Calculated properties

Ca<sub>7</sub>Pd<sub>2</sub>Au<sub>2</sub> (Imm2)
functional: DFT (r2SCAN)
CIE 1976 lightness: 85
color coordinate a*: -2
b* value: 16
chroma C*: 16